[r2SCAN] KZn(SO4)F (C2/c): enthalpy of formation = -1.95 eV per atom
[HSE06] perovskite zinc metagermanate (Pnma): enthalpy of formation = -1.55 eV per atom
[r2SCAN] CrAlMgS₄ (Pnma): enthalpy of formation = -1.33 eV per atom
[r2SCAN] V₂In₂O₇ (Fd3̄m): density ρ = 6.18 g/cc, ΔE vs. competing phases = 87 meV/atom, E_coh = 5.29 eV per atom
[r2SCAN] Co₄YGdB₄ (P4/mmm): shear elastic modulus = 111 GPa, Young's modulus = 267 GPa
[r2SCAN] skutterudite iridium triphosphide: shear elastic modulus = 128 GPa, Young's modulus = 311 GPa
[PBE0, of the electrons alone, at long wavelengths] Ca2SnO4 (Pbam): birefringence magnitude = 0.056, RI = 1.862
[r2SCAN] Y₂La₂O (P4/mmm): bulk modulus B = 54 GPa
[rev-vdW-DF2] Al₅Ta (P6₃22): theoretical band gap = 0.00 eV
[r²SCAN+rVV10] Ag2TeI4 (I4/m), (111) surface: E_surf = 0.25 J m⁻²
[Boltzmann equation in r²SCAN] ordered MgSe₀.₅S₀.₅ (P4̄m2): wave-like tunneling fraction of the lattice thermal conductivity at 300 K from the Boltzmann transport equation with r2SCAN = 0.32 %, lattice thermal conductivity anisotropy ratio κ_max/κ_min at 300 K (BTE, r2SCAN) = 1.29, lattice contribution to the thermal conductivity along the least conducting axis at 300 K, calculated by solving the BTE with the r²SCAN functional = 17.12 W/m-K, mean relative phonon linewidth at 300 K (BTE, r2SCAN) = 0.71 %, directionally averaged lattice thermal conductivity κL at 300 K from the r2SCAN phonon BTE = 20.41 W/m-K, r²SCAN κl,avg at T = 300 K and grain size d = 20 nm = 5.02 W/m-K
[r2SCAN] Y2PtGe (P21/m): theoretical band gap = 0.00 eV
[r2SCAN] CaZnC₂O₆ (R3̄): κL along the highest-κ direction at 300 K (r2SCAN, BTE) = 4.51 W/m-K
[r2SCAN] Zn₅V₄(301) surface (I4/mmm): work function = 4.61 eV
[r2SCAN] RuSrO₄ (P2/c): maximum on-site magnetic moment = 0.78 μ_B, μ0M = 0.00 T, lowest energy among non-FM spin configurations, referenced to FM = -38 meV per magnetic atom
[r²SCAN+rVV10] InBiS₃ (Pnma): enthalpy of formation = -0.62 eV per atom
[AMSET without the carriers' screening of phonons (r²SCAN's bands fitted to HSE06's, with spin-orbit coupling)] ordered Ga₀.₅Al₀.₅Sb (R3m): AMSET-calculated hole mobility μh at 600 K = 268 cm2/V·s, peak thermoelectric power factor (PF) for holes calculated with AMSET at 600 K = 43.0 μW/(cm K²), S (AMSET, p = 10¹⁹ cm⁻³, T = 600 K) = 327 uV/K, dimensionless figure of merit at 600 K, optimized over hole concentration, for an assumed phonon thermal conductivity = 1.31, hole drift mobility along the second-best axis at T = 600 K from AMSET = 278 cm2/V·s, Fröhlich scattering rate for holes in the pristine material at 600 K = 14.6 per ps
[vdW-DF3-opt2] ilmenite-type zinc metatitanate (R3̄): density ρ = 5.16 g/cc, ΔE vs. competing phases = 10 meV/atom; vs measured: density = 5.16 g/cm³
[r2SCAN] Ag2FeSnTe4 (I-42m): maximum on-site magnetic moment = 3.32 μ_B, μ0M = 0.00 T, lowest energy among non-FM spin configurations, referenced to FM = -26 meV per magnetic atom
[Boltzmann equation in r²SCAN+rVV10] ordered Hg₀.₅Cd₀.₅Te₀.₅Se₀.₅ (R3m) (remark: without scattering by electrons): lattice thermal conductivity anisotropy ratio κ_max/κ_min at 300 K (BTE, r2SCAN) = 1.42, lattice contribution to the thermal conductivity along the least conducting axis at 300 K, calculated by solving the BTE with the r²SCAN functional = 0.68 W/m-K, directionally averaged lattice thermal conductivity κL at 300 K from the r2SCAN phonon BTE = 0.87 W/m-K
[r2SCAN] Rb2Sc4O7 (P-31m), (0001) surface: E_surf = 1.05 J m⁻²
[optB86b-vdW] AgK₅O₂S (P4/mmm): enthalpy of formation = -1.12 eV per atom
[HSE06] GaZn₃AgS₅ (P1): theoretical band gap = 2.80 eV
[a learned potential, harmonic, on a structure that the potential relaxed and DFT didn't] CaLaCrTiO6 (Cm): minimum optical mode frequency at Γ from a machine-learning force field (MLFF, imaginary modes negative) = 73 1/cm, MLIP highest zone-center phonon frequency without the non-analytical correction = 804 1/cm, MLIP-predicted frequency of the softest cell-doubling mode (negative for an unstable mode) = -87 1/cm, imaginary soft-mode frequency from an ML potential (most negative value, 0 if none) = -87 1/cm, maximum phonon frequency (machine-learning potential) = 807 1/cm